Simulation summary

## orthorhombic NiO₂F (C222₁), (110) slab, 4.0 Å film
PBEsol results
mean NN distance: 1.583 Å
height difference between the highest and lowest nuclei in the film: 3.081 Å
shortest interatomic distance d_min: 1.343 Å

## orthorhombic Cd₂OSe (Cmc2₁), (100) slab, 9.3 Å film
BEEF-vdW results
E_vac − E_CBM: 4.95 eV

## tetragonal Mo₂RuAl₅ (P4/mmm)
TPSS results
electronic density of states near the Fermi level (within about 0.4 eV): 0.700 states/eV per atom

## rhombohedral In₂Ga₃PSb₄ (R3m), (112̄0) slab, 4.3 Å film
r2SCAN+rVV10+SOC results
remark: doubtful: it includes the strain energy of another functional's geometry
surface energy: 0.45 J/m²

## rock salt InSe
OFR2 results
electronic density of states near the Fermi level (within about 0.4 eV): 0.443 states/eV per atom

## alpha-Nb₃Br₈
r2SCAN+D3(BJ) results
electronic density of states near the Fermi level (within about 0.4 eV): 0.253 states/eV per atom

## tetragonal PbSiGe₆ (I4̄)
PET-OMat-S (machine-learned potential) results
Debye temperature from elastic wave velocities: 281.1 K

## orthorhombic HfZr₂Ti₂N₅ (Immm)
PBEsol results
V/N: 10.8 Å3/atom